First-principles data

bare Si₀.₅Ge₀.₅(100) slab whose surface dimers are buckled with p(2×2) periodicity, reaction PH2(tBu) → PH(tBu)* + H* (PH2(tBu) = (tert-butyl)phosphine), 1.22 nm² cell by HSE06-D3(BJ)//r2SCAN+rVV10 (remark: not checked against measurements; one random arrangement of the alloy) => reaction energy (from the separated reactants to the adsorbed products) -2.12 eV
Ru(0001) with a terrace Cl coverage of 6.0 nm⁻², etch step *RuO + *Cl → RuOCl(g) (the Ru is an adatom, and takes Cl from the terrace), 1.01 nm² cell by r2SCAN+rVV10 (remark: not checked against measurements; a structure isn't fully relaxed; other bonds change too; the open-shell product is less sure) => reaction energy (to the separated products) 4.22 eV, desorption energy of the gaseous product (from its lowest adsorbed form found) 5.16 eV